DFT results

trigonal Pt$_3$ZrTeSe$_7$ (space group P3m1, #156), external pressure of 1.5 GPa | r2SCAN+D3(BJ) | volumetric change -4.346 %
La2OSeF2 (space group R-3m), at 8 GPa | r²SCAN | volumetric change -6.746 %
tetragonal Ti$_5$Te$_4$ (space group I4/m, #87), external pressure of 1.5 GPa | r²SCAN | volumetric change -2.042 %
trigonal SnVMoS$_6$ (space group P3m1, #156), external pressure of 1 GPa | rev-vdW-DF2 | volumetric change -2.481 %